1. Pt (space group No. 225), [011] step on the (100) surface, no reconstruction, monolayer-high: GGA-PBEsol (remark: the same calculation in r2SCAN+rVV10 missed its lab check; not converged with the slab's thickness or the k-mesh) step formation energy per length (extrapolated to an isolated step from terraces 4.2 to 15.2 Å wide) 8.0 meV/Å